According to PBEsol+U, GdLaO6V2 [P4/mmm] (remark: not the ground state; doubtful) has an electronic DOS in a window of about ±0.2 eV centered on the Fermi energy of 0.627 states/eV per atom, a spin polarisation in the vicinity of the Fermi level of 49.34 % and a largest atomic spin magnetic moment of 6.919 Bohr magnetons.
At the r2SCAN level, PbS6SnTi2 [P4/mmm] (remark: doubtful) shows an electronic DOS in a window of about ±0.2 eV centered on the Fermi energy of 0.188 states/eV per atom.
According to revPBE, gold [Im-3m] has an electronic DOS in a window of about ±0.2 eV centered on the Fermi energy of 0.291 states/eV per atom and an average vF of 13.76 10⁵ m/s.
At the LDA level, GeMoTi [P-62m] shows an electronic DOS in a window of about ±0.2 eV centered on the Fermi energy of 0.885 states/eV per atom.
At the PBE level, AuIn4 [C2/m] ((100)-plane biaxial strain: -1%) shows an electronic DOS in a window of about ±0.2 eV centered on the Fermi energy of 0.395 states/eV per atom.
At the PBEsol level, a 2D sheet of Se4VW (+4% in-plane biaxial strain) shows an electronic DOS in a window of about ±0.2 eV centered on the Fermi energy of 0.604 states/eV per atom, a largest atomic spin magnetic moment of 0.000 Bohr magnetons, a total energy per atom referenced to zero strain of 34.80 meV per atom and a mean in-plane 2D stress (positive = tensile) of 4.393 N/m.
At the PBEsol level, SeTeV [P-6m2] ((0001)-plane biaxial strain: -3.6%) shows an electronic DOS in a window of about ±0.2 eV centered on the Fermi energy of 0.746 states/eV per atom, a spin polarisation in the vicinity of the Fermi level of -19.92 % and a largest atomic spin magnetic moment of 0.662 Bohr magnetons.
According to PBE, BLaNNi [P4/nmm] (+3% biaxial (100) strain at constant perpendicular cell length) has an electronic DOS in a window of about ±0.2 eV centered on the Fermi energy of 0.478 states/eV per atom, a total energy per atom referenced to zero strain of 21.23 meV per atom and a mean biaxial stress (tension positive) of 8.508 GPa.
According to PBEsol+SOC, Ta [Im-3m] (+3% biaxial strain in the (110) plane) has an electronic DOS in a window of about ±0.2 eV centered on the Fermi energy of 1.509 states/eV per atom and an average vF of 5.331 10⁵ m/s.
At the r2SCAN level, CNNbV [P-6m2] shows an electronic DOS in a window of about ±0.2 eV centered on the Fermi energy of 0.513 states/eV per atom and an average vF of 4.737 10⁵ m/s.
At the PBE level, CuSbTe2 [R-3m] shows an electronic DOS in a window of about ±0.2 eV centered on the Fermi energy of 0.342 states/eV per atom and an average vF of 8.650 10⁵ m/s.
According to r2SCAN+rVV10, GeSb2Se2Te2 [R-3m] (+3% biaxial (0001) strain at constant perpendicular cell length) has an electronic DOS in a window of about ±0.2 eV centered on the Fermi energy of 0.095 states/eV per atom.
At the optB86b-vdW level, NbSi6Ta2 [C222] shows an electronic DOS in a window of about ±0.2 eV centered on the Fermi energy of 0.371 states/eV per atom.
At the optB88-vdW level, PbS3Sr [R3m] shows an electronic DOS in a window of about ±0.2 eV centered on the Fermi energy of 0.269 states/eV per atom.
According to r2SCAN, As3CsHg4 [P4/mmm] (constrained to the CsCd4As3 lattice) has an electronic DOS in a window of about ±0.2 eV centered on the Fermi energy of 0.164 states/eV per atom.
According to PBEsol, O5VW [I4mm] has an electronic DOS in a window of about ±0.2 eV centered on the Fermi energy of 0.313 states/eV per atom.
According to PBE, Fe7Pd [Cmmm] (-1% [100] uniaxial strain) has an electronic DOS in a window of about ±0.2 eV centered on the Fermi energy of 0.915 states/eV per atom, a spin polarisation in the vicinity of the Fermi level of 7.52 %, a largest atomic spin magnetic moment of 2.678 Bohr magnetons, a total energy per atom referenced to zero strain of 0.396 meV per atom and a uniaxial stress (tension positive) of -1.149 GPa.
According to LDA, MoNb [Cmmm] has an electronic DOS in a window of about ±0.2 eV centered on the Fermi energy of 0.588 states/eV per atom and an average vF of 8.172 10⁵ m/s.
According to PBEsol, CHf4NSn2 [P-3m1] (constrained to the Ti4Sn2CN lattice) has an electronic DOS in a window of about ±0.2 eV centered on the Fermi energy of 0.290 states/eV per atom.
According to PBE, CaYAl8 [Cmmm] (+2.4% uniaxial strain along [010], other dimensions held) has an electronic DOS in a window of about ±0.2 eV centered on the Fermi energy of 0.516 states/eV per atom, a total energy per atom referenced to zero strain of 3.874 meV per atom and a uniaxial stress (tension positive) of 2.558 GPa.
According to PBEsol, Al4W [I4/m] has an electronic DOS in a window of about ±0.2 eV centered on the Fermi energy of 0.519 states/eV per atom.
As measured, CoAl (Pm-3m) has a melting point of 1630 °C (congruent). According to PBEsol, β-cobalt aluminide has an electronic DOS in a window of about ±0.2 eV centered on the Fermi energy of 0.406 states/eV per atom, an average vF of 2.956 10⁵ m/s and a temperature of fusion (T_fus) of 2207 K.
At the LAK level, O4SiW [F-43m] shows an electronic DOS in a window of about ±0.2 eV centered on the Fermi energy of 0.942 states/eV per atom.
At the r2SCAN level, costibite cobalt antimony sulfide [Pmn2_1] shows an electronic DOS in a window of about ±0.2 eV centered on the Fermi energy of 0.073 states/eV per atom.
At the PBE level, Fe2HgCd [Fm-3m] (remark: not the ground state) shows an electronic DOS in a window of about ±0.2 eV centered on the Fermi energy of 1.823 states/eV per atom, an average vF of 1.559 10⁵ m/s and a largest atomic spin magnetic moment of 2.764 Bohr magnetons.
At the r2SCAN level, Ag5Mg3Y2 [Amm2] (constrained to the Y2Mg3Cd5 lattice) shows an electronic DOS in a window of about ±0.2 eV centered on the Fermi energy of 0.662 states/eV per atom.
According to r2SCAN+rVV10, IrTe2 [P-3m1] (+3% biaxial strain in the (0001) plane, other dimensions held) has an electronic DOS in a window of about ±0.2 eV centered on the Fermi energy of 0.584 states/eV per atom and an average vF of 5.609 10⁵ m/s.
At the PBEsol level, scandium monogermanide [Cmcm] ((100)-plane biaxial strain: +0.5%) shows an electronic DOS in a window of about ±0.2 eV centered on the Fermi energy of 0.508 states/eV per atom, an average vF of 4.399 10⁵ m/s, a total energy per atom referenced to zero strain of 0.452 meV per atom and a mean biaxial stress (tension positive) of 0.941 GPa.
At the PBE level, Mn6N2PtRu [P4/mmm] (remark: doubtful) shows an electronic DOS in a window of about ±0.2 eV centered on the Fermi energy of 0.724 states/eV per atom, a spin polarisation in the vicinity of the Fermi level of 20.43 % and a largest atomic spin magnetic moment of 3.131 Bohr magnetons.
According to PBEsol, Al3AsP2 [P-3m1] has an electronic DOS in a window of about ±0.2 eV centered on the Fermi energy of 0.294 states/eV per atom.
At the r2SCAN+rVV10 level, AgAu2Sn [P-6m2] ((0001)-plane biaxial strain: -0.8%) shows an electronic DOS in a window of about ±0.2 eV centered on the Fermi energy of 0.463 states/eV per atom and an average vF of 8.464 10⁵ m/s.
At the LDA level, Mn6N2NiPt [P4/mmm] shows an electronic DOS in a window of about ±0.2 eV centered on the Fermi energy of 1.157 states/eV per atom.